| crystal | space group | system | theory | remark | result |
|---|---|---|---|---|---|
| W deposition on an W(110) substrate by thermal ALD with sequential exposures to WOF4 and then Si2H6 | - | doses: 10 Pa for 2 s then 100 Pa for 10 s, with 5 s purges | a mean-field microkinetic model on optB88-vdW//rev-vdW-DF2 (worse than guessing on published processes) | this model missed its lab check; some by-products' volatility is assumed; saturation is unsure, as dense layers rebuild the surface; no growth of W, with solid SiO2 favoured; that may be false, as this functional puts deposition too far uphill | net per-cycle W growth at 100 °C 0.016 atoms/nm² |
| sapphire (Al2O3) | - | N–Y defect pair (N_O–Y_Al), defect charge 0, electron spin 1/2, point symmetry ~C1 | DD-PBE0 on HSE06 geometries | - | spin population summed over all Al atoms 0.00 electrons; spin population summed over all N atoms 0.85 electrons; spin population summed over all O atoms 0.12 electrons; spin population summed over all Y atoms 0.03 electrons |
| amorphous In-Zn oxide (In:Zn = 1:2) | - | O atom (bonded to 1 In and 3 Zn; 3.48 Å from the defect) at an O vacancy holding one H (charge -1; as H on metal; the missing O was bonded to 4 Zn; nearest metals Zn at 1.7 Å, Zn at 1.7 Å, Zn at 1.9 Å, Zn at 2.3 Å and Zn at 3.2 Å) | HSE06 on r2SCAN geometries | such values missed their lab check; a learned potential made the glass; it may ionize in a larger cell; metals trap two of the electrons, and in HSE06 such forms are almost never as stable as charge +1 | ¹⁷O quadrupole coupling constant (C_Q) 4.96 MHz |
| a 3-atom Zn cluster on α-cristobalite SiO2(101) with 2.4 OSiMe3 and 2.4 OH per nm² | - | lowest heaped or upright form | r2SCAN+rVV10 | an atom lies within the surface | shortest Zn-Zn distance in the cluster 2.70 Å; nearest-neighbour distance to surface H 2.84 Å; net Bader charge of the cluster 0.10 e; net Hirshfeld spin moment of the cluster 0.0 μB; adhesion energy of the cluster to the support, without cluster relaxation energy (positive = attractive) 0.52 eV |
| entrance complex for the Rh(CO)2 + GeH3Cl abstraction channel of the gas-phase RhCl(CO)2 + GeH3 reaction | - | spin doublet | PBE0-D3(BJ)//ωB97X-D3(BJ) | not checked against measurements | 298 K enthalpy referenced to the isolated reactants -147.5 kJ mol⁻¹ |
| rhombohedral BaTiO3 | R3m | Fe on Ti's site | DFT-HSE06 | this method missed its lab check on levels | luminescence band width at room temperature for capture of a hole by the defect with charge -2 0.68 eV |
| amorphous In-Zn oxide (In:Zn = 1:1) | - | O atom (bonded to 3 In and 2 Zn; to 3 In without the defect; 3.49 Å from the defect) at an O vacancy with one H 4.1 Å away (charge -1; as H on metal; the missing O was bonded to 2 In and 2 Zn; the metals nearest to the vacant site are Zn at 1.6 Å, In at 1.8 Å, In at 2.5 Å, In at 3.1 Å and Zn at 3.3 Å) | LAK on r2SCAN geometries | such values missed their lab check; a learned potential made the glass; metals trap two of the electrons, and in HSE06 such forms are almost never as stable as charge +1 | ¹⁷O quadrupole coupling constant (C_Q) -0.50 MHz |
| non-crystalline In-Zn oxide of metal composition In:Zn = 1:3 | - | O atom (bonded to 1 In and 3 Zn; 2.48 Å from the defect) at interstitial H (charge -1; as H on metal; nearest metals Zn at 1.6 Å, Zn at 1.7 Å, Zn at 2.7 Å, In at 2.9 Å and Zn at 3.2 Å) | LAK on r2SCAN geometries | such values missed their lab check; a learned potential made the glass; usually not the lowest form at this charge; includes a lasting rearrangement of the glass | ¹⁷O quadrupole coupling constant (C_Q) -1.37 MHz |
| reaction Ru(acac)2(CO)2* → Ru(CH3C(O)CC(CH3)O)(acac)(CO)2* + H* on Al-terminated RuAl(100) precovered with 4.3 C2H5 per nm² | - | 1.61 nm² cell, acac: acetylacetonate | RPBE//rev-vdW-DF2 | the reactant is unbound in this method, so this means little | activation barrier relative to the adsorbed reactant 0.55 eV |
| antiferrodistortive SrTiO3 | - | Ru substituting for Ti (Ru_Ti), charge 0, spin 1, about C1 symmetry, nucleus: O with 1 Ru at 1.94 Å, 1 Ti at 1.99 Å and 2 Sr at 2.68 to 2.69 Å, 1.94 Å from the atom with the most spin | DFT-HSE06 | some of the distortion may be the host's own | isotropic part of the ¹⁷O hyperfine tensor -3.83 MHz; electron–nuclear dipolar coupling constant T for ¹⁷O (A∥ = A_iso + 2T) 5.82 MHz; ¹⁷O NQCC -3.40 MHz; quadrupolar asymmetry parameter ηQ 0.02; net spin within the atom's Voronoi cell 0.143 electrons; s contribution to the site's PAW-sphere spin magnetisation 0.002 electrons |
| hydroxylated monoclinic HfO2(-111), with 2.3 terminal OH and 2.3 bridging OH per nm² | - | reaction O-SiH(NMe2)2* + H2O → O-SiH(NMe2)(OH)* + HNMe2 (co-reactant's ligand exchange; following O-H* + SiH(NMe2)3 → O-SiH(NMe2)2* + HNMe2; the grafted Si is bonded to one O of the surface), simulation cell of area 1.31 nm² | RPBE//r2SCAN+rVV10 | r2SCAN+rVV10 missed its lab check on barriers; a higher saddle may lie on the way; the barrier may be largely the molecule's release from another site; the by-product is still bonded | reverse energy barrier from the product state before desorption 0.59 eV |
| single Y atom adsorbed on TiN(111) with a complete O overlayer at the bulk-continuation N sites | - | - | r2SCAN+rVV10 | this method missed its lab check on metal adatoms; an idealized termination | adsorption energy relative to the free atom (negative = bound) -6.310 eV |
| Pca2₁ Hf0.5Zr0.5O2 with Mg on 3.12% and Ta on 6.25% of the cation sites | - | 0 GPa, Zr15Hf14Ta2MgO64 quasirandom supercell, single configuration, single domain, 1-axis on the long axis, 3-axis on the polarization vector as defined from cubic fluorite | DFT-PBEsol | not checked against measurements | piezoelectric coefficient d33 -2.2 pm/V; piezoelectric coefficient d31 -3.0 pm/V; piezoelectric coefficient d32 -2.3 pm/V; piezoelectric coefficient d15 -3.0 pm/V; piezoelectric coefficient d24 8.8 pm/V; clamped-film piezoelectric coefficient d33,f along c -3.89 pm/V |
| glassy MgSiO3 | - | one N2 molecule, at the bottleneck of one simulation cell, centered 1.22 Å from the nearest atom of the unperturbed glass, shortest guest–host contact N···Mg 2.15 Å | PBE0-D3(BJ) on r2SCAN+rVV10 geometries | not checked against measurements; a learned potential made the glass; bonds of the glass change; counted from a lower form of the glass | Ea for permeation (highest transition state on the easiest route through the glass vs. the free gas) 3.13 eV; percolation barrier for diffusion through the glass, measured from the deepest site 3.36 eV |
| polar orthorhombic (Pca21) ZrO2 with Sr on 6.25% of the cation sites and compensating vacancies on 3.12% of the O sites | - | (001) film, equibiaxial strain +2%, one SQS realization, cell contents Zr30Sr2O62 | r2SCAN+rVV10 | - | average first-shell bond length of Zr 2.147 Å |
| low-density amorphous InGaZnO4 (5.53 g/cm³) | - | O atom (of a hydroxyl; neighbours Zn at 2.05 Å (which has 4 O), In at 2.16 Å (6 O), In at 2.57 Å (6 O); H at 0.968 Å; 0.97 Å from the defect) at interstitial H (charge +1; as a hydroxyl; nearest metals Zn at 2.4 Å, In at 2.6 Å, In at 2.7 Å, Ga at 2.9 Å and In at 3.4 Å) | r2SCAN with a full core hole | such values missed their lab check; a learned potential made the glass; includes a lasting rearrangement of the glass | defect-induced shift of the same atom's O K-edge onset 1.86 eV; change in oxygen K-edge X-ray absorption centroid energy from that of the same atom without the defect 1.12 eV |
| mono-Cl-terminated Si(111), one Cl per top-layer Si | - | etch step (*Si)3SiCl + Br(g) → (*Si)2SiBrCl + *Si• (Br• breaking the Si-Si back bond), cell area 1.15 nm² | HSE06-D3(BJ)//r2SCAN+rVV10 | this method missed its lab check on barriers; semilocal DFT tends to lower or remove radicals' barriers; without the halogen atom's spin-orbit coupling | energy of the transition state relative to the isolated reactants 0.92 eV |
| CH2OH(ads) on Ir(211) at a preadsorbed hfac coverage of 1.6 nm⁻² | - | 1.82 nm² cell, hfac: hexafluoroacetylacetonate | r2SCAN+rVV10//rev-vdW-DF2 | the same calculation in rev-vdW-DF2 missed its lab check on clean surfaces | E_f [CH4(g)/H2O(g)/H2(g) reference] -0.21 eV |
| reaction TiCpCl3* → TiCpCl2* + Cl* on Al-terminated γ-TiAl(110) precovered with 5.8 C2H5 per nm² | - | A = 1.37 nm² | harmonic transition-state theory on RPBE//rev-vdW-DF2 | the surface itself rearranges; the layer rearranges into a higher form than its reference, and a lower one may exist; may include a further rebuilding of the surface; a lower path, on which other bonds change too, may exist; may be too fast, as any rise to the separated fragments isn't counted | base-10 logarithm of the reaction probability per incident gas molecule at 300 °C, if not blocked by the layer -25.8 |
| non-crystalline SiOₓ of composition x = 1.5 (Si44O66 cell) | - | one triplet O2 molecule, at one cell's bottleneck, in a ring of 10 Si and 9 O atoms, centred 2.49 Å from the nearest atom of the undisturbed glass, closest contact O to O 2.65 Å, at the transition state | r2SCAN+rVV10 | the glass is a bond-switching model; the search can miss sites where the gas takes an electron or reacts | highest harmonic frequency of the guest (host atoms fixed) 1640 cm^-1; 2nd highest harmonic eigenfrequency of the guest with the glass immobilised 170 cm^-1; harmonic vibrational frequency of the guest's 3rd highest mode with the glass atoms frozen 170 cm^-1; 4th highest harmonic frequency of the guest (host atoms fixed) 160 cm^-1; 5th highest harmonic frequency of the guest (host atoms fixed) 100 cm^-1 |
| interstitial boron at the commensurate interface between Ti(0001) and silicon-terminated CoSi2(111) | - | 1 solute per 0.86 nm², 7:12 surface unit cell match, twist angle 10.9°, Ti strain -2.2% and -2.2% | DFT-PBEsol | the same calculation in r2SCAN missed its lab check; an idealized interface, with no sites tried inside the Ti; the partner has distorted; it's nearly two separate defects in one place; the fracture surfaces are metastable; the interface was relaxed in a higher electronic state; on the faces it's nearly two separate defects; the conductor would break within itself first | Rice-Wang change in work of separation per solute atom, solute on the CoSi2 fracture surface (negative if embrittling) 1.05 eV |
| SiHCl3 adsorbed on Si-terminated Mo3Si(110) precovered with 5.9 I per nm² | - | 1.35 nm² cell | rev-vdW-DF2 | this method missed its lab check on clean surfaces; it binds differently on the clean surface | adsorption energy penalty vs. the clean surface (positive = weaker binding) 0.19 eV |
| H-decorated O vacancy close to the interface of HfO2 on Si(001) | - | 1.1 Å from the upper (001) face of Si, interface 1, into amorphous HfO2 | DFT-r2SCAN | one site in one model; not checked against measurements | H binding energy at fixed charge state q = 0 (free-atom reference, positive = bound) 1.73 eV; binding energy relative to an isolated H atom with the Fermi level at the Si valence band maximum (positive = bound) 2.91 eV; E_bind (isolated H atom reference, EF = EV + Eg/2 of Si, > 0 if bound) 2.53 eV; BE relative to gas-phase atomic H (EC − EF = 0 in Si, positive = favorable binding) 2.15 eV |
| zinc-blende GaAs | F-43m, no. 216 | interstitial W atom (W_i), charge +3, spin 3/2, about Td symmetry, nucleus: As with 4 Ga at 2.45 to 2.47 Å, 6.33 Å from the atom with the most spin, mean of 24 alike | r2SCAN on HSE06 geometries | the isotropic part lacks core polarization; in a test radical the isotropic part was over 25% off the all-electron value | ⁷⁵As isotropic hyperfine coupling constant a_iso 0.71 MHz; b(⁷⁵As) (anisotropic hf term, A∥ = a + 2b) 0.43 MHz |
| β-Ga2O3 | C2/m | Li on Ga's site next to Sn on Ga's site, charge 0, spin 1/2, on the Ga site with 6 O at a mean 2.00 Å and the Ga site with 6 O at a mean 2.00 Å, about C1 symmetry, nucleus: Ga with 4 O at 1.80 to 1.88 Å, 3.31 Å from the atom with the most spin | PBEsol on HSE06 geometries | - | CQ(⁶⁹Ga) 18.9 MHz; net spin within the atom's Voronoi cell -0.002 electrons |
| an O vacancy with added H near the interface of SiO2 on Si(001) | - | 0.3 Å into the Si from interface 1 | TASK | one site in one model; shallow levels aren't counted; its depth differs with its charge | q(EF = E_VBM), Si 1 e; stable charge state at the Si CBM -1 e |
| the reaction Ru(chd)(CO)3* → Ru(cyclo[CH2CHCHCHCHCH])(CO)3* + H* on Ru(10-15) precovered with 5.9 NH per nm² | - | 1.69 nm² cell, chd: 1,3-cyclohexadiene | harmonic transition-state theory on r2SCAN+rVV10//rev-vdW-DF2 | the same calculation in rev-vdW-DF2 missed its lab check on clean surfaces' barriers; the layer rearranges into a higher form than its reference, and a lower one may exist; an adsorbed state may be short-lived; the search may have missed a lower arrangement of the layer; DFT didn't follow the whole path; may be too fast, as any rise to the separated fragments isn't counted | log10(kf/s⁻¹) at 200 °C 0.0; log10(kf/s⁻¹) at 300 °C 2.3; log10(kf/s⁻¹) at 400 °C 4.0 |
| t-phase ZrO2 (space group P42/nmc) with 6.25 cation% Sr and 12.5 cation% Ta | - | relaxed lattice parameters and positions (zero stress), one Zr26Ta4Sr2O64 SQS, no configurational averaging | DFT-HSE06 | not checked against measurements; the tetragonal cell is distorted, and is tetragonal only on average | pseudocubic short-axis length 5.098 Å; bpc (apc ≤ bpc ≤ cpc) 5.123 Å; longest pseudocubic lattice constant 5.339 Å |
| 2H-MoTe2 (P63/mmc) with F on 6.25% of the Te sites (1.6×10²¹ cm⁻³) | - | bulk layered crystal, periodic array of neutral dopants, at the undoped r2SCAN+rVV10 lattice, site symmetry 3m, no spin-orbit coupling | r2SCAN on r2SCAN+rVV10 geometries | not checked against measurements; another form is close in energy, and other methods may prefer it; one dopant per cell can't show mixed charge states | number of free carriers per dopant atom in the host bands 0.00 |
| aqueous conversion of [La(HO2)2(OH)(H2O)3] (roughly dodecahedral, singlet, ligand bound by 2 O and 2 OH, protonated at coordinated O ×2) to [La(HO2)2(OH)(H2O)5] (capped square antiprismatic, singlet, ligand bound by 1 O and 2 OH, protonated at coordinated O ×2) | - | balanced by liquid water; ligand, in any protonation state: peroxide | ωB97M-V/SMD//B3LYP-D4 with no outer waters | not checked against measurements | standard-state Gibbs free energy change (25 °C) 21.2 kJ mol⁻¹ |
| bilayer of GaSe-type GaInS2 (S-Ga-In-S from the bottom) on GaSe sliding from AbbA BaaB to AbbA CbbC stacking | - | stacking notation starts at the bottom, capitals mark anions, common in-plane lattice imposed on the layers | HSE06-D3(BJ) on r2SCAN+rVV10 geometries | not checked against measurements | change in the potential step ΔV = V(vacuum above) − V(vacuum below) 14.4 mV; magnitude of ΔP_2D/2 on switching (out-of-plane dipole per unit area) 0.064 pC/m |
| Si-Ge hydrolysis step in acidic wet etching of SiGe (modeled by the SiH(OH)2-GeH3 cluster) with aqueous H3O⁺ | - | 3 extra explicit H2O, [etchant] = 1 M, direct route, no adduct | ωB97M-V/SMD//B3LYP-D4 | this method missed its lab check; the change with temperature is unreliable; probably too high, as the hydronium must stay beside the bond; ωB97M-V's barriers for Ge and SiGe are far above those from measured etch rates | ΔG‡ at 80 °C (maximum rise in G from the reactants or any prior minimum) 132.6 kJ mol⁻¹; decadic logarithm of the Eyring–Polanyi rate per bond in s⁻¹ at 80 °C with etchant at 1 mol dm⁻³ -6.8; ΔG‡ at 160 °C (maximum rise in G from the reactants or any prior minimum) 149.0 kJ mol⁻¹; decadic logarithm of the Eyring–Polanyi rate per bond in s⁻¹ at 160 °C with etchant at 1 mol dm⁻³ -5.0 |